Calculated properties

adsorbate-free AlN(10-10), reaction GaCl3(g) → GaCl2* + Cl* (dissociative adsorption; GaCl2 goes to the N atom and Cl to the Al atom) at two bonded surface atoms (bare Al and bare N), 1.23 nm² cell
functional: r2SCAN+rVV10
remark: the saddle covers only a later part of the step; the saddle may be that of another motion
Bader charge of the reacting Al atom at the transition state: 2.50 e
Bader charge of the reacting N atom at the transition state: -2.23 e
Bader charge of the reacting Ga atom at the transition state: 1.62 e
Bader charge of the reacting Cl atom at the transition state: -0.84 e

amorphous Al2O3 with 7.2 OH per nm², reaction pyrrole → NC4H4* + H* (by N-H scission), 1.11 nm² cell
functional: r2SCAN+rVV10
remark: one patch of a glass that a learned potential made; the slab has a lower form
Bader charge of the reacting Al atom at the transition state: 2.60 e
Bader charge of the reacting O atom at the transition state: -1.32 e
Bader charge of the reacting N atom at the transition state: -1.34 e
Bader charge of the reacting H atom at the transition state: 0.63 e

α-cristobalite SiO2(101) terminated by 4.9 non-geminal single silanol groups per nm², reaction O-AlCl2* + H2O + H2O → O-AlCl(OH)* + HCl + H2O (co-reactant's ligand exchange; following O-H* + AlCl3 → O-AlCl2* + HCl; the grafted Al is bonded to one O and one OH of the surface), 1.63 nm² cell
functional: r2SCAN+rVV10
remark: the saddle covers only part of the step
Bader charge of the reacting Al atom at the transition state: 2.57 e
Bader charge of the reacting Cl atom at the transition state: -0.73 e

α-AlF3(01-12) with one extra AlF3 formula unit, ligand transfer F* + Sn(acac)2 → acac* + SnF(acac), which hands acac to the added Al atom (originally bonded to 5 F), 1.92 nm² cell
functional: r2SCAN+rVV10
Bader charge of the reacting Al atom at the transition state: 2.65 e
Bader charge of the reacting F atom at the transition state: -0.87 e
Bader charge of the reacting Sn atom at the transition state: 1.49 e

RuAl(110) with 1.0 Br per square nanometre adsorbed on its terrace, etch step *AlBr + *Br → AlBr2(g) (the Al is an adatom, and takes Br from the terrace), 1.00 nm² cell
functional: r2SCAN+rVV10
remark: its electronic state is in doubt; r2SCAN+rVV10's magnetism here may be an artefact
Bader charge of the reacting Al atom at the transition state: 1.93 e
Bader charge of the reacting Br atom at the transition state: -0.76 e